First-principles data

r2SCAN+rVV10 run on hydroxyl-covered monoclinic ZrO2(-111) with a bridging OH density of 4.5 × 10¹⁴ cm⁻², C atom (bonded to 3 H and C) of intact adsorbed SiMe3(OEt), coverage 0.75 per nm² (remark: a bond of the surface opens) finished: carbon–hydrogen bond length = 1.09 Å, bond distance R(C–C) = 1.51 Å, Δz above the uppermost heavy atom of the adsorbate-free surface = 2.3 Å
r2SCAN+rVV10 run on hydroxylated (-111) surface of monoclinic HfO2 with 2.3 terminal and 2.3 bridging OH groups per nm², C atom (in C6H14O2Ti; bonded to 3 H and C; 3.6 Å above the adsorbate-free surface's top heavy atom; one of 2 alike) of the adsorbed product of the step O-H* + O-Ti(OiPr)3* → (O)2Ti(OiPr)2* + iPrOH (earlier: Ti(OiPr)4 binds at O-H and loses OiPr as iPrOH), coverage 0.76 per nm² (remark: the product may have lower forms) finished: carbon–hydrogen bond length = 1.09 Å, bond distance R(C–C) = 1.52 Å
r2SCAN+rVV10 run on (101)-oriented α-cristobalite SiO2 with surface concentrations of 2.4 × 10¹⁴ OSi(CH3)3/cm² and 2.4 × 10¹⁴ OH/cm², C atom (in a molecule with no bond to the surface; bonded to H and 2 N) of intact adsorbed imidazole, coverage 0.61 per nm² (remark: one of several forms of this termination) finished: carbon–hydrogen bond length = 1.08 Å, C-N bond length (min) = 1.32 Å, distance from C to its farthest bonded N neighbor = 1.35 Å, Δz above the uppermost heavy atom of the adsorbate-free surface = -1.6 Å
r2SCAN+rVV10 run on bare (110) face of RuAl, C atom (bonded to H and 2 C, and to 2 Ru of the surface) of intact adsorbed CoCp2, coverage 1.00 per nm² (remark: partly dissociated, with a bond stretched by over 18%; may be in another magnetic state; at best metastable, as a reacted form is lower) finished: carbon–hydrogen bond length = 1.22 Å, bond distance R(C–C) = 1.47 Å, shortest C(adsorbate)–Ru(surface) bond length = 2.13 Å, C-Ru bond length to surface (max) = 2.53 Å, Δz above the uppermost heavy atom of the adsorbate-free surface = 1.9 Å
r2SCAN+rVV10 run on TiN(111), with a full layer of NH in the places of the next N, C atom (bonded to 3 H and Al; one of 2 alike) of intact adsorbed AlMe2(OiPr), coverage 1.08 per nm² (remark: an idealized termination) finished: carbon–hydrogen bond length = 1.10 Å, carbon–aluminum bond length = 2.00 Å, Δz above the uppermost heavy atom of the adsorbate-free surface = 3.0 Å
r2SCAN+rVV10 run on hydroxylated α-Al2O3(0001) termination with 15.3 μ-OH/nm², C atom (bonded to 3 H and Al; C-Al 1.98 Å; one of 2 alike) of intact adsorbed Al2Me6, coverage 0.73 per nm² (remark: partly dissociated, with a bond stretched by over 18%) finished: carbon–hydrogen bond length = 1.10 Å, Δz above the uppermost heavy atom of the adsorbate-free surface = 2.8 Å
r2SCAN+rVV10 run on adsorbate-free (111) surface of CoSi2 with Si/Co/Si as its top three atomic layers, C atom (bonded to 3 H and N) of intact adsorbed HNEtMe, coverage 0.91 per nm² finished: carbon–hydrogen bond length = 1.09 Å, carbon–nitrogen bond length = 1.49 Å, Δz above the uppermost heavy atom of the adsorbate-free surface = 2.6 Å
r2SCAN+rVV10 run on bare (10-10) face of GaN, C atom (in CH3; bonded to 3 H, and to Ga of the surface) of reacted Pt(MeCp)Me3 (split into C8H13Pt (on Ga and N) and CH3 (on Ga)), coverage 1.01 per nm² (remark: other products may be lower) finished: carbon–hydrogen bond length = 1.09 Å, C(adsorbate)-Ga(surface) bond distance = 1.97 Å, Δz above the uppermost heavy atom of the adsorbate-free surface = 2.1 Å
r2SCAN+rVV10 run on β-Si3N4(0001) surface with 6.0 NH2 and 6.0 NH groups per nm², C atom (in a molecule with no bond to the surface; bonded to 2 H, O and C; one of 3 alike) of intact adsorbed (3-aminopropyl)triethoxysilane, coverage 0.67 per nm² finished: carbon–hydrogen bond length = 1.10 Å, carbon–oxygen bond length = 1.43 Å, bond distance R(C–C) = 1.51 Å, Δz above the uppermost heavy atom of the adsorbate-free surface = 2.8 Å
r2SCAN+rVV10 run on bare (110) face of GaAs, C atom (bonded to 3 H and Ga; C-Ga 1.96 Å) of intact adsorbed GaMe3, coverage 0.74 per nm² (remark: at best metastable, as a reacted form is lower) finished: carbon–hydrogen bond length = 1.09 Å, Δz above the uppermost heavy atom of the adsorbate-free surface = 3.5 Å
r2SCAN+rVV10 run on bare (100) face of MgO, C atom (bonded to 3 H and C; one of 3 alike) of intact adsorbed GaEt3, coverage 0.71 per nm² finished: carbon–hydrogen bond length = 1.09 Å, bond distance R(C–C) = 1.54 Å, Δz above the uppermost heavy atom of the adsorbate-free surface = 4.3 Å
r2SCAN+rVV10 run on hydroxylated rutile SnO2(110) with 4.7 terminal and 4.7 bridging OH per nm², C atom (in CH3O3S; bonded to 3 H and S) of the adsorbed product of the step OH* + MeSO3H → O3SMe* + H2O, coverage 0.78 per nm² (remark: the product may have lower forms) finished: carbon–hydrogen bond length = 1.09 Å, carbon–sulfur bond length = 1.76 Å, Δz above the uppermost heavy atom of the adsorbate-free surface = 2.5 Å
r2SCAN+rVV10 run on clean Ir(111), C atom (bonded to H, 2 C and Co; C-C 1.50 to 1.51 Å, C-Co 2.02 Å) of intact adsorbed CoCp2, coverage 0.98 per nm² (remark: partly dissociated, with a bond stretched by over 18%; may be in another magnetic state) finished: carbon–hydrogen bond length = 1.10 Å, Δz above the uppermost heavy atom of the adsorbate-free surface = 2.6 Å
r2SCAN+rVV10 run on clean Mo(110), C atom (bonded to H, 2 C and Hf, and to Mo of the surface) of intact adsorbed Hf(MeCp)2Me(OMe), coverage 0.65 per nm² (remark: partly dissociated, with a bond stretched by over 18%; at best metastable, as a reacted form is lower) finished: carbon–hydrogen bond length = 1.14 Å, bond distance R(C–C) = 1.43 Å, carbon–hafnium bond length = 2.49 Å, C(adsorbate)-Mo(surface) bond distance = 2.52 Å, Δz above the uppermost heavy atom of the adsorbate-free surface = 2.6 Å
r2SCAN+rVV10 run on bare zinc-blende ZnS(110), C atom (bonded to 3 H and C) of intact adsorbed EtSH, coverage 0.82 per nm² finished: carbon–hydrogen bond length = 1.09 Å, bond distance R(C–C) = 1.51 Å, Δz above the uppermost heavy atom of the adsorbate-free surface = 3.4 Å
r2SCAN+rVV10 run on bare (010)-oriented β-Ga2O3 surface, C atom (in CH3; bonded to 3 H, and to Ga of the surface) of reacted AlMe2(OiPr) (split into C4H10AlO (on Ga and O) and CH3 (on Ga)), coverage 0.73 per nm² (remark: the surface is metastable, as it has a lower form; other products may be lower) finished: carbon–hydrogen bond length = 1.09 Å, C(adsorbate)-Ga(surface) bond distance = 1.94 Å, Δz above the uppermost heavy atom of the adsorbate-free surface = 1.5 Å
r2SCAN+rVV10 run on H-covered Ge(100)-p(2×1) with all dimers doubly occupied (one H per dimer Ge), C atom (in CH3; bonded to 3 H, and to Ge of the surface) of reacted GaMe3 (split into C2H6Ga (on Ge) and CH3 (on Ge)), coverage 0.78 per nm² (remark: other products may be lower) finished: carbon–hydrogen bond length = 1.09 Å, C(adsorbate)-Ge(surface) bond distance = 1.98 Å, Δz above the uppermost heavy atom of the adsorbate-free surface = 1.8 Å
r2SCAN+rVV10 run on hydroxylated (001) face of anatase-phase TiO2 bearing 4.7 terminal OH groups per square nanometer, C atom (in C2H8NOTi; bonded to 3 H and N; one of 2 alike) of the adsorbed product of the step (O)2Ti(NMe2)2* + H2O → (O)2Ti(NMe2)(OH)* + HNMe2 (earlier: Ti(NMe2)4 binds at O-H and loses NMe2 as HNMe2, then the grafted group loses NMe2 as HNMe2 to another O-H), coverage 0.78 per nm² (remark: the real surface's full reconstruction is left out; one NMe2 had taken a further hydrogen beforehand, which the equation doesn't show; the product may have lower forms) finished: carbon–hydrogen bond length = 1.09 Å, carbon–nitrogen bond length = 1.48 Å, Δz above the uppermost heavy atom of the adsorbate-free surface = 2.6 Å
r2SCAN+rVV10 run on O-precovered Ru(0001) (0.25 ML, hcp sites, 2×2), C atom (bonded to 3 H and C; 2.9 Å above the adsorbate-free surface's top heavy atom; one of 2 alike) of intact adsorbed SiH2(NEt2)2, coverage 0.57 per nm² (remark: partly dissociated, with a bond stretched by over 18%; at best metastable, as a reacted form is lower; a bond of the surface opens) finished: carbon–hydrogen bond length = 1.09 Å, bond distance R(C–C) = 1.52 Å